wurtzite CdTe, (10-10) face, slab thickness = 16.2 Å by r2SCAN => ionization potential 5.57 eV [experiment: CdTe (F-43m): ionisation energy = 5.9 eV (photoemission threshold)]
B3 ZnO, (110) face, slab thickness = 9.7 Å by HSE06@PBE => calculated band gap 2.78 eV [experiment: bulk ZnO (zinc blende, F-43m): band gap = 3.27 eV]
YN (P63/mmc, #194), oxygen substitutional on nitrogen, 1 out of 24 by r2SCAN => calculated widest gap near the Fermi level 1.181 eV, calculated gap between filled and empty levels 0.000 eV [experiment: undoped YN (Fm-3m): band gap = 1.5 eV]
alpha-Ta2C (P-3m1), neutral C vacancy, 27-atom cell, Ta-rich by PBEsol => formation energy 1.14 eV
Mg3Cd2Zn3S8 (Cmm2, #35) by PET-OMat-S (machine-learned potential) => volume 22.7 Å³ per atom
MoVS2Se2 (P3m1, #156), neutral interstitial hydrogen atom, 24-site supercell, all Δμ = 0 relative to the elemental phases by SevenNet-0 (machine-learned potential) (remark: doubtful: it includes the strain energy of another functional's geometry) => formation energy 1.20 eV
GeSi8C3 (P3m1, #156) by SCAN => density of states within about 0.4 eV of the Fermi level 0.190 states/eV per atom
NaLiTa2O6 (R3, #146) by HSE06 => calculated widest gap near the Fermi level 4.800 eV, calculated gap between filled and empty levels 4.800 eV
Zr3Ni3Sb4 (I-43d, #220), tin substitutional on antimony, 12.5% Sn substitution by WC => calculated gap between filled and empty levels 0.000 eV
ferroelectric orthorhombic ZrO2, (010) face, slab thickness = 15.3 Å by PBE => mean distance to the nearest neighbour 2.077 Å, distance between the film's outermost nuclei 14.50 Å, shortest distance between two atoms 1.972 Å
FeCo2Pd2 (C2/m, #12), (001) face, slab thickness = 10.4 Å by PBEsol => mean distance to the nearest neighbour 2.414 Å, distance between the film's outermost nuclei 8.835 Å, shortest distance between two atoms 2.333 Å
rock-salt NbC (Fm-3m), (001) surface, 13.3 Å film by PBE => density of states within about 0.2 eV of the Fermi level 0.333 states/eV per atom
cubic perovskite BaZrO3, vanadium substitutional on zirconium, 1 out of 8 by LAK => net spin moment of the cell 1 μB, largest spin moment on one atom 1.029 μB
WTaSi4 (Cmmm, #65), (100) face, slab thickness = 4.6 Å by PET-OMat-S (machine-learned potential) => surface energy 1.87 J/m²
Hf2ZrSe6 (C2/m, #12), sheet, 2-layer stack by PBE+D3(BJ) => ionization potential 5.46 eV
ZrPtSe3Te (Cm, #8), sheet, 2-layer stack by PBE+D3(BJ) => density of states within about 0.2 eV of the Fermi level 0.251 states/eV per atom
Mg3TeSe2 (Cmc21, #36) by r2SCAN+D3(BJ) => energy of mixing from MgTe and MgSe in the P63mc structure 7.891 meV/atom
YIn3, (111) film, thickness ~10 Å, Al replacing the outermost In atoms by PBE (remark: doubtful) => density of states within about 0.2 eV of the Fermi level 0.617 states/eV per atom
sinoite (Si2N2O), (110) face, slab thickness = 18.8 Å by PBEsol => surface energy 1.95 J/m²
MgSiAs2, (11-20) film, approximately 10 Å thick, indexed in the ordered unit cell, with Bi on the outermost As sites by HSE06 => ionization potential 4.77 eV
In3Ga2AlAs3N3 (P3m1) by PET-MAD-S 1.6 (machine-learned potential) => bulk modulus 89 GPa
BiSb3Se2S2Te2, sheet by PBE => electron affinity 4.82 eV
ordered In0.75Ga0.25Sb (P-43m, #215) by LDA => highest zone-centre vibration of the computed cell 198.1 cm⁻¹, energy of mixing from InSb and GaSb in the F-43m structure 10.34 meV/atom
Li (P-3m1, #164), gallium substitutional, 1 out of 72 by r2SCAN => density of states within about 0.4 eV of the Fermi level 0.420 states/eV per atom